DFT results

Calculations on CsDyZnSe3 (Cmcm) with r²SCAN+rVV10 yield a field gradient Vzz (Cs) of 5.66 ×10²¹ V/m², a field gradient's asymmetry (Cs) of 0.45, a quadrupole coupling size (Cs) of 0.470 MHz, a highest NQR line (Cs) of 0.099 MHz, a field gradient Vzz (Zn) of -3.77 ×10²¹ V/m² and a field gradient's asymmetry (Zn) of 0.20.